{"compound": "*CF2O → *CFO + *F over Ir(211)", "method": "optB88-vdW//rev-vdW-DF2", "remark": "the same calculation in rev-vdW-DF2 missed its lab check", "activation barrier from the adsorbed reactant [eV]": 0.30, "energy of the transition state relative to the gas-phase reactant [eV]": -0.81}
{"compound": "Cl/Si(100)-(2×1) with Cl-Si-Si-Cl dimers", "system": "etch step (*Si)2(*SiCl)SiCl + Br2(g) → (*Si)2SiBrCl + *SiBrCl (Br2 breaking the Si-Si dimer bond), simulation cell of 1.18 nm²", "method": "r²SCAN+rVV10", "remark": "a ligand bridges two atoms, which the equation doesn't show", "zero-point correction to the reaction energy (from the separated reactants to the product) [eV]": 0.02}
{"compound": "interstitial nitrogen impurity at the [1-10]-axis (112) symmetric tilt boundary in θ-CuAl2", "system": "solute coverage 1.21 atoms/nm²", "method": "PBEsol + Landauer transport", "remark": "the same calculation in r2SCAN missed its lab check on pure metals' clean boundaries; may include another fault beside the boundary; a lower structure may exist; the solute hardly binds there; the solute's site lies off the boundary plane; may not be converged", "specific resistance added to the clean boundary's [fΩ m²]": 0.172, "specific resistance [fΩ m²]": 0.688, "mean electron reflection probability [%]": 41.4, "Landauer conductance per area [×10¹⁵ S/m²]": 0.6021}
{"compound": "Ba-substituted perovskite SrTiO3 (1 Ba on Sr sites per 4 formula units)", "system": "(001) film clamped to the lattice of SrMoO3, space group Pmm2, pseudocubic axes a ≤ b, single domain at 0 K and fixed strain", "method": "r²SCAN+rVV10 with PBEsol's Born charges and ε∞", "remark": "this method missed its lab check; for one orientation of the dopants; the cell is polar, so this may be a frozen ferroelectric's response; omits the quantum motion that keeps real SrTiO3 non-polar", "mean static permittivity": 132, "static permittivity normal to the film": 238, "static permittivity along a": 79.1, "static permittivity along b": 79.1, "static permittivity along c": 238}
{"compound": "aqueous cleavage of the Si-O bond of Si(CH2NH2)(OH)2-OSiH3 (a cluster model of a low-k film or a silane's monolayer) by water (helped by H3PO4)", "system": "3 extra explicit H2O, [etchant] = 1 M, associative pathway", "method": "LC-ωPBE-D3(BJ)/SMD//B3LYP-D4", "remark": "this method missed its lab check", "Gibbs energy of the product complex relative to the separated reactants (25 °C) [kJ/mol]": -32.2}
{"compound": "reaction in which HO2⁻ in water oxidizes the silicon–silicon bond of the Si model cluster Si(SiH3)F2-SiH3", "system": "3 additional explicit water molecules, 1 M etchant, stepwise oxidation", "method": "ωB97M-V/SMD//B3LYP-D4", "remark": "this method missed its lab check; no saddle was found, so a constrained structure stands in for it", "Gibbs energy of the first transition state relative to the separated reactants (Si-O forms, 25 °C) [kJ/mol]": 18.2}
{"compound": "methylated amorphous SiO2 (a model of SiOCH), with 2.8 Si-CH3 and 1.4 OH per nm²", "system": "Mo(CO)6 adsorbed, 1.45 nm² cell", "method": "r²SCAN+rVV10", "remark": "one patch of a glass that a learned potential made; the slab may have a lower form", "change in the cell's dipole moment on adsorption (positive if its positive end points outward) [e Å]": -0.06, "zero-point correction to the adsorption energy [eV]": 0.02, "harmonic entropy of adsorption (250 °C, 1 bar) [J/(mol K)]": -171}
{"compound": "V_O at the 180° (110) DW in polar o-phase HfO2 (Pca2_1)", "system": "with the tetragonal pattern reversed and the polar layers in register, charge 0, defect at (0.25, 0.75, 0.25) of the non-polar parent's cell, 3-fold O site, one defect per 73 Å² of wall, wall moving with oxygen crossing the cation plane", "method": "LDA on r²SCAN+rVV10 geometries", "remark": "not checked against measurements; depends on the cell's width", "barrier for the wall to step through the defect (easier direction) [eV]": 0.246, "barrier for the wall to step through the defect (harder direction) [eV]": 0.496, "highest overall climb for the wall to pass the defect (easier direction) [eV]": 0.578, "highest overall climb for the wall to pass the defect (harder direction) [eV]": 0.579, "barrier for the same area of wall without the defect [eV]": 0.271}
{"compound": "Mo(100) surface", "space_group": "Im-3m", "system": "unreconstructed surface", "method": "DFT-PBEsol", "remark": "not checked against measurements", "surface energy [J/m²]": 3.59, "experimental value": "Mo (Im-3m): mean surface energy 1.96 J/m² (at melting point)"}
{"compound": "gaseous Cu(iPr-fmd)", "system": "iPr-fmd: N,N'-diisopropylformamidinato", "method": "PBE0-D3(BJ)", "dipole moment [D]": 0.61, "HOMO energy [eV]": -5.33, "calculated HOMO-LUMO gap [eV]": 3.64, "zero-point energy [kJ/mol]": 564.6, "standard entropy at 298 K [J/(mol K)]": 466, "harmonic wavenumber of the strongest infrared band [cm-1]": 1616}
{"compound": "SiH2Cl2 on clean Ru(0001)", "system": "coverage 0.99 per nm², reacted: split into SiCl2 (on Ru) and 2 × H (on Ru), 2 Si-H bonds opened", "method": "r²SCAN+rVV10", "net Bader charge on the adsorbate's original atoms [e]": -0.28, "work function change on adsorption [eV]": 0.06}
{"compound": "gas-phase reaction Rh(MeCp)(C4H6) → Rh(C4H6) + MeCp", "system": "C4H6: butadiene", "method": "a collision-limit estimate on r²SCAN-D4//PBE0-D3(BJ)", "remark": "not checked against measurements", "log10 of an upper bound on the high-pressure rate constant in s⁻¹ (200 °C)": -25.6, "log10 of an upper bound on the high-pressure rate constant in s⁻¹ (300 °C)": -17.4, "log10 of an upper bound on the high-pressure rate constant in s⁻¹ (400 °C)": -11.7}
{"compound": "isolated Ru adatom on Ta(110) with 25% Mo in the top layer", "method": "r²SCAN+rVV10", "remark": "the added element's arrangement is assumed", "distance to the nearest Mo atom (at its lowest site) [Å]": 2.38, "height above the clean surface's outermost atom (at its lowest site) [Å]": 1.66, "Bader charge (at its lowest site) [e]": -0.89, "magnitude of its Hirshfeld spin moment (at its lowest site) [μB]": 0.00}
{"compound": "InGaZnO4", "space_group": "P2/m", "system": "Ga vacancy (V(Ga)), Ga and Zn ordered in rows, charge 0, spin 1/2, about C1 symmetry, nucleus: Zn with 5 O at 1.95 to 2.24 Å, 2.94 Å from the atom with the most spin", "method": "DFT-HSE06", "remark": "the state is in doubt", "quadrupole coupling eQVzz/h of ⁶⁷Zn [MHz]": 19.3, "field-gradient asymmetry η": 0.51, "net spin on the atom (in its Voronoi cell) [electrons]": 0.001, "net s spin on the atom (in its PAW sphere) [electrons]": -0.002, "net p spin on the atom (in its PAW sphere) [electrons]": -0.002, "net d spin on the atom (in its PAW sphere) [electrons]": 0.004}
{"compound": "gas-phase reaction HfCp2Cl2 + SiF(OH)(OSiH3)2 → Hf(OSiF(OSiH3)2)Cp2Cl + HCl", "system": "second reactant: a molecular model of a silanol beside a fluoride; surface modeled: silica", "method": "transition-state theory with Eckart tunneling on PBE0-D3(BJ)//ωB97X-D3(BJ)", "remark": "not checked against measurements; overstated, as the saddle lies below the reactants", "log10 of the rate constant in cm³ molecule⁻¹ s⁻¹ (100 °C, high-pressure limit)": -18.1, "log10 of the rate constant in cm³ molecule⁻¹ s⁻¹ (200 °C, high-pressure limit)": -18.1, "log10 of the rate constant in cm³ molecule⁻¹ s⁻¹ (300 °C, high-pressure limit)": -18.1, "log10 of the rate constant in cm³ molecule⁻¹ s⁻¹ (400 °C, high-pressure limit)": -18.0}
{"compound": "CaTiO3 perovskite", "system": "(001) film clamped to the lattice of LaNiO3, space group P21/m, pseudocubic axes a ≤ b, single domain at 0 K and fixed strain", "method": "r²SCAN+rVV10 with PBEsol's Born charges and ε∞", "remark": "this method missed its lab check; r2SCAN+rVV10 overestimates undoped CaTiO3's permittivity", "permittivity between fields of ±1 MV/cm (normal to the film)": 192, "polarization induced by 1 MV/cm (normal to the film) [μC/cm²]": 16.94, "energy density stored at 1 MV/cm (normal to the film) [J/cm³]": 5.72}
{"compound": "Sn(SiH3)⁺ + SiH3 + 2e⁻ channel in electron ionization of gas-phase Sn(SiH3)2", "method": "ωB97M-V//ωB97X-D3(BJ)", "remark": "not checked against measurements", "thermochemical threshold energy at 0 K [eV]": 9.33}
{"compound": "Hf(NH)Cl4* → Hf(NH)Cl3* + Cl* on Hf/N-terminated HfN(100)", "method": "r²SCAN+rVV10//rev-vdW-DF2", "remark": "the same calculation in rev-vdW-DF2 missed its lab check; the program warned about an electronic state; the barrier may be too low, as DFT didn't follow the whole path", "activation barrier from the adsorbed reactant [eV]": 0.59}
{"compound": "short-circuited Re/wz-Al0.67Sc0.33N/Re heterostructure with all layers (0001)-oriented", "system": "8-cation-layer film, minority cations ordered in zigzag chains, hcp-Re electrodes strained to the film lattice, monodomain model with sharp interfaces", "method": "TASK on r²SCAN+rVV10 geometries", "remark": "the same calculation in r2SCAN+rVV10 missed its lab check; includes any change in the interface's bonding", "change in the electron barrier on polarization switching (pointing away from the electrode minus toward it) [eV]": -0.08}
{"compound": "clean W(110)", "system": "reaction HfCp(NMe2)3 → Hf(C5H5)(NMe2)2* + NMe2* (HfCp(NMe2)3 = (cyclopentadienyl)tris(dimethylamido)hafnium) at a full inhibitor layer of C6H6 (bound by C6H6 → C6H5* + ½ H2; 2.7 per nm²), A = 1.48 nm² per cell", "method": "r²SCAN+rVV10", "remark": "not checked against measurements; from a constrained structure, not a true saddle; the inhibitors move aside, over an unknown barrier", "transition-state energy (relative to the separated reactants) [eV]": 2.21, "activation barrier (from the adsorbed state) [eV]": 3.12, "shift of the transition-state energy by the inhibitor (inhibited less uninhibited surface, each at its best site) [eV]": 5.18}
{"compound": "amorphous mixed oxide of indium, gallium and zinc in the atomic proportions 3:1:1", "system": "H atom (of a hydroxyl; nearest O at 0.974 and 2.00 Å; its O has Ga at 1.90 Å (which has 4 O), Zn at 2.00 Å (4 O)) at interstitial H (charge -1; as a hydroxyl; nearest metals Ga at 2.4 Å, Zn at 2.7 Å, Ga at 2.8 Å, Zn at 2.8 Å and Zn at 3.0 Å)", "method": "DFT-r2SCAN", "remark": "such values missed their lab check, which had only other elements; a learned potential made the glass; it may ionize in a larger cell; metals trap two of the electrons, and in HSE06 such forms are almost never as stable as charge +1; includes a lasting rearrangement of the glass", "quadrupole coupling C_Q of ²H [MHz]": 0.270, "field-gradient asymmetry η": 0.05}
{"compound": "TaCl4* + NH* formation from Ta(NH)Cl4* on the (10-11) plane of ε-TaN with a terminating N layer", "method": "harmonic transition-state theory on r²SCAN+rVV10//rev-vdW-DF2", "remark": "the same calculation in rev-vdW-DF2 missed its lab check on barriers; the barrier may be far too high, as the path may not begin at the reactant's lowest pose", "log10 of the backward rate constant in s⁻¹ (300 °C, per site at unit coverages)": -6.6}
{"compound": "amorphous Si3N4", "system": "reaction Si-N + NH3 → Si-NH2 + H-N of one molecule with one Si-N bond, at one 1.74 Å bond picked as typical, with the attacked Si bonded to 4 N, and the leaving N to 3 Si at angles of 118° and 124° to the bond", "method": "r²SCAN on r²SCAN+rVV10 geometries", "remark": "the same calculation in r2SCAN+rVV10 missed its lab check on reaction energies; a learned potential made the glass; other bonds change too; the attacked bond doesn't fully break", "reaction energy (from the free gas and the empty glass, negative if favourable) [eV]": 2.80}
{"compound": "the gas-phase ion-pair formation e⁻ + NbFCl → NbCl⁺ + F⁻ + e⁻", "method": "B2GP-PLYP-D3(BJ)//ωB97X-D3(BJ)", "remark": "not checked against measurements", "thermochemical threshold energy at 0 K [eV]": 10.28}